Compound; Symmetry; Theory; Remark; Debye temperature derived from elastic moduli [K]
Sc3In2Te6; No. 12; PBEsol; -; 201.0
In3GaAs2Sb2; No. 38; PBEsol; -; 223.9
Sc2Ge2Se5; Cm; PBEsol; -; 304.0
Sn6Se4S; No. 5; PET-OMAD-S (machine-learned potential); -; 154.7
Zr5Ru; No. 12; PBEsol; -; 304.1
Sr4Cu2Al3; No. 12; PBEsol; -; 238.6
BaSrY2O5; No. 8; r²SCAN; -; 387.6
Sc6Zn5Sn; Cmmm; PBEsol; -; 349.6
CsCuS; No. 63; PBEsol; -; 140.3
Sr5N2Se2; No. 12; PET-MAD-S 1.6 (machine-learned potential); -; 266.1
LiFeSn2O6; No. 15; PBEsol; not the ground state; 387.2
ScAlN2; No. 115; PBEsol; -; 602.0
Ga5N2P2As; No. 44; PET-MAD-S 1.6+D3(BJ) (machine-learned potential); -; 456.6
Ni2SnAs; Pmmn; PBEsol; -; 330.1
MgZr2Rh; P4mm; PBEsol; -; 350.4
Zr6RuSe2; No. 189; HSE12s; -; 367.0